Computed values

compound; space group; theory; energy of formation [eV/atom]
orthorhombic Y₅P₄Se; Immm, orthorhombic; r2SCAN; -1.97
Y2NiIn2Sn4; Cmmm; r2SCAN; -0.48
orthorhombic Cs₂Li₂ZrS₄; C222, orthorhombic; r2SCAN+rVV10; -1.64
cubic PdBe₂; Fd3̄m, cubic; r2SCAN; -0.40
rhombohedral K₄CaBr₆; R3̄c, rhombohedral; r2SCAN+rVV10; -2.07
ZrNI; R-3m; optB86b-vdW; -1.53
Sr16YSc31O64; Cm; r2SCAN; -3.61
trigonal La₂Mg₇; P3̄m1, trigonal; r2SCAN+rVV10; -0.10